compound, symmetry, theory, remark, magnetic moment per atom [μB per atom]
lead iron oxide Pb2Fe5O10, "C2/m, #12", DFT (r2SCAN), the magnetic order is undecided, 0.28
Mn2PoTe, P-6m2, r2SCAN+rVV10, -, 0.00
Ti-Ga-Al compound Ti6Ga2Al, "P63/mmc, #194", DFT (r2SCAN), -, 0.00
MnCrS2, Pmma, DFT (r2SCAN), -, 0.00
calcite-type magnesium carbonate, -, hybrid DFT (HSE06), -, 0.00
rubidium sodium praseodymium arsenide Rb2NaPrAs2, "P-4m2, #115", DFT (r2SCAN), 4f moments left out, 0.00
Fe-Co-Ir compound FeCoIr, "I4mm, #107", DFT (PBE), -, 0.00
potassium osmium iodide KOsI6, "R-3, #148", r2SCAN+rVV10, -, 0.00